formula & system & method & remark & result \\
\hline
an O vacancy with added H near the interface of amorphous La2O3 on amorphous HfO2 & 0.5 Å into the amorphous HfO2 from interface 1 & DFT-HSE06 & one site in one model; the passivant doesn't stay bonded at the defect; this method missed its lab check & 177Hf isotropic hyperfine interaction at the main spin-bearing atom, charge state +2 248.7 MHz \\
O-vacancy defect near the interface between HfSiO$_{4}$ and Si(001) & HfSiO$_{4}$ on the top face of Si(001), site bonded to 2 Hf plus 1 Si in the amorphous HfSiO$_{4}$, 4.0 Å from interface 1 & DFT-HSE06 & one site in one model; this method missed its lab check & 177Hf isotropic hyperfine interaction at the main spin-bearing atom, charge state +1 419.9 MHz \\
O vacancy with 2 added H atoms near the monoclinic HfO$_{2}$(001)/amorphous SiO$_{2}$ interface & at a depth of 5.9 Å in monoclinic HfO$_{2}$ from interface 1 & DFT-HSE06 & one site in one model; the passivant doesn't stay bonded at the defect; this method missed its lab check & 177Hf isotropic hyperfine interaction at the main spin-bearing atom, charge state +3 152.5 MHz \\
V_O defect in the interface region of HfO$_{2}$ on GaAs(110) & 4.2 Å from the upper (110) face of GaAs, interface 1, into amorphous HfO$_{2}$, 4 Hf bonded & DFT-HSE06 & one site in one model; this method missed its lab check & 177Hf isotropic hyperfine interaction at the main spin-bearing atom, charge state +1 328.2 MHz \\